Computed values

compound  space group  theory  E_f [eV/atom]
magnesium beryllium nitride (MgBe2N2)  P-3m1  r2SCANh  -1.23